Q: What does DFT (LDA) give for polar o-Hf0.5Zr0.5O2 with 6.25% of the cations replaced by Sc and 1.56% of the O sites left vacant as compensation (ε = 0% (biaxial), (111) film, Hf15Zr15Sc2O63 SQS supercell, uniform P reversal, spacer and polar layers trading places) (remark: not checked against measurements)?
A: The transition-state energy for polarization switching, relative to the initial polar state is 48.5 meV per formula unit, the total energy change on polarization reversal with the dopant configuration frozen is 14.6 meV per formula unit and the ½ΔP on switching, c-axis component is 52.7 μC cm⁻².

Task: estimate the HSE06 on r²SCAN geometries result for Ga-site Ge at the (0001) ESF in GaN (P63mc, #186) (charge state +1) (remark: not checked against measurements).
Answer: dopant segregation energy at the site closest to the fault plane, taken from the side of the polar fault with the lower dopant energy, negative values meaning segregation is favored 0.095 eV and dopant segregation energy at the most favorable site near the fault, taken from the side of the polar fault with the lower dopant energy, negative values meaning segregation is favored 0.006 eV

Q: What does DFT (r2SCAN) give for substitutional boron on an tantalum site in a-TaN (unweighted average over sites) (remark: not checked against measurements; a learned potential made the glass)?
A: The substitutional energy with respect to bulk boron and bulk tantalum is 1.68 eV.

Q: What does LAK on r²SCAN geometries give for an H atom (no metal; nearest O at 2.59 and 3.43 Å; H at 0.747 Å) at an O vacancy holding two H (charge +1; as H2; the missing O was bonded to 1 Ga and 2 Zn; nearest metals Ga at 1.8 Å, Zn at 2.6 Å, Zn at 2.8 Å, In at 3.1 Å and Ga at 3.7 Å) in low-density amorphous InGaZnO4 (4.75 g/cm³) (remark: not checked against measurements; a learned potential made the glass; the structure isn't a minimum in HSE06; this form is never the stable one in HSE06)?
A: The isotropic hyperfine constant A_iso of ¹H is 5.2 MHz, the smallest-magnitude eigenvalue of the ¹H hyperfine matrix is 3.8 MHz, the intermediate-magnitude principal value of the ¹H hyperfine tensor is 4.5 MHz and the largest-magnitude principal value of the ¹H hyperfine tensor is 7.4 MHz.

Task: estimate the HSE06 ΔSCF on r²SCAN+rVV10 geometries result for an O atom (in Cl3MoO; bonded to Mo) of the adsorbed product of the step O-H* + MoOCl4 → O-MoOCl3* + HCl on α-cristobalite SiO2(101) surface with 4.9 single silanol groups per nm² (at a coverage of 0.61/nm²) (remark: not checked against measurements; the product may have lower forms; less sure, as electrons probably drifted into a level that the hole pulls down).
Answer: O 1s XPS chemical shift referenced to the O atom bonded to Mo in the free MoOCl4 molecule -0.59 eV

Q: What does PBE0-D3(BJ) give for gaseous Si(CH2SiMe3)(OMe)3?
A: The distance from the central Si to the ligand C atom is 1.842 angstrom, the d_min(Si-O), central atom to ligand is 1.632 angstrom, the longest silicon-oxygen distance from centre to ligand is 1.643 angstrom, the central Si atomic charge from intrinsic atomic orbitals is 1.68 e and the central-atom Si charge from Bader charge analysis is 3.17 e.

Task: estimate the transition-state theory on rev-vdW-DF2//r²SCAN+rVV10 result for (cyclopentadienyl)tris(dimethylamido)hafnium adsorbed on a full inhibitor layer of methanesulfonic acid (bound by MeSO3H + NH2* → CH3SO3* + NH3; 3.4 per nm²), less one molecule per cell, on a-Si3N4 with an areal density of 4.3 per nm² for NH2 and 4.3 per nm² for NH (1.16 nm² supercell) (remark: not checked against measurements; one patch of a glass that a learned potential made; the slab has a lower form; with estimated vibrations).
Answer: Arrhenius desorption activation energy of the intact molecule at 250 °C 0.74 eV, common logarithm of k_des in s⁻¹ for the molecularly adsorbed species leaving intact at 150 °C 10.2, common logarithm of k_des in s⁻¹ for the molecularly adsorbed species leaving intact at 250 °C 11.9 and common logarithm of k_des in s⁻¹ for the molecularly adsorbed species leaving intact at 350 °C 13.1

Task: estimate the DFT-PBEsol result for (Gd, Ti)-codoped HfO2 in the antipolar Pbca structure (12.5% and 6.25% cation substitution, respectively, with compensating vacancies at 3.12% of O sites) (fully relaxed, single Hf26Gd4Ti2O62 SQS) (remark: not checked against measurements).
Answer: pseudocubic lattice parameter, shortest axis 5.030 angstrom, intermediate pseudocubic lattice constant 5.110 angstrom and longest pseudocubic lattice constant 5.222 angstrom

Task: estimate the DFT (r2SCAN) result for the point defect Pd_i in monoclinic HfO2 (P21/c, #14) (at the lowest point of the migration energy curve) (remark: not checked against measurements).
Answer: relaxation volume ΔV_rel of the +2 charge state, Fermi energy at the valence band edge 10.9 Å^3 and relaxation volume ΔV_rel of the +2 charge state, Fermi energy at the conduction band edge 12.6 Å^3

Task: estimate the PBEsol ΔSCF on r²SCAN+rVV10 geometries result for an O atom (bonded to 2 O) of intact adsorbed O3 on Ru(0001) with one hcp-bound O atom per four top-layer Ru atoms (2×2 periodicity) (at a coverage of 0.99/nm²) (remark: at best metastable, as a reacted form is lower).
Answer: binding energy E_b of the oxygen 1s level with respect to the Fermi energy after calibration to one experimental line 532.38 eV

Q: What does hybrid DFT (HSE06) give for N_O–C_O in alpha-Al2O3 (charge +2, spin 1/2, about C1 symmetry, nucleus: O with 1 C at 1.49 Å and 3 Al at 1.87 to 2.09 Å, 1.49 Å from the atom with the most spin)?
A: The principal component of A(¹⁷O) with the smallest absolute value is 2.08 MHz, the ¹⁷O A-tensor eigenvalue of intermediate magnitude is 3.58 MHz, the ¹⁷O HFC principal value A_ii (greatest in magnitude) is -26.9 MHz and the core contribution to the ¹⁷O Fermi contact term is 6.46 MHz.

Task: estimate the r²SCAN+rVV10 result for Y-doped polar orthorhombic (Pca2_1) HfO2 with Y on 6.25% of cation sites, compensating vacancies on 1.56% and uncompensated vacancies on 3.12% of the O sites (stress-free, single Hf30Y2O61 special quasirandom structure, collective polarization reversal through the Pbcm intermediate with oxygen crossing the cation planes) (remark: not checked against measurements; an electronic state is unsure).
Answer: transition-state energy for polarization switching, relative to the initial polar state 158.8 meV per formula unit, total energy change on polarization reversal with the dopant configuration frozen 19.8 meV per formula unit and ½ΔP on switching, c-axis component 66.3 μC cm⁻²

Task: estimate the hybrid DFT (HSE06) result for fluorine substituting for oxygen in amorphous indium gallium zinc oxide (In:Ga:Zn = 1:3:2) (avg. over sites) (remark: a learned potential made the glass; not checked against measurements; some of its traps are shallow in r2SCAN, and may ionise in a larger cell).
Answer: charge-state transition level (+1/-1) under the CBM -0.32 eV

Q: What does r²SCAN+rVV10//rev-vdW-DF2 give for SiCl(CH3)3 on W(110) (remark: the same calculation in rev-vdW-DF2 missed its lab check on binding energies)?
A: The Gibbs free energy change on adsorption (harmonic) at 200 °C and 10 Pa is 0.39 eV, the Gibbs free energy change on adsorption (harmonic) at 300 °C and 10 Pa is 0.62 eV and the Gibbs free energy change on adsorption (harmonic) at 400 °C and 10 Pa is 0.85 eV.

Q: What does r²SCAN-D4/SMD//B3LYP-D4 with 12 explicit outer waters give for the aqueous equilibrium [AsO2(OH)2]⁻ + H3PO4 ⇌ [As(HPO4)(OH)4]⁻ (ligand, in any protonation state: phosphate) (remark: not checked against measurements, and ωB97M-V/SMD's mean absolute error on binding constants is 1.8 log units)?
A: The log10(K_eq) at T = 25 °C is -8.3.

Task: estimate the rev-vdW-DF2//r²SCAN+rVV10 result for initially bare Cu(111), after adsorbing 9.1 O per nm² (0.66 nm² cell) (remark: a rebuilt layer, which a real surface needn't reach; r2SCAN+rVV10 missed its lab check on level shifts).
Answer: work function (WF) 4.99 eV and shift in work function (ΔΦ) caused by the surface modification -0.07 eV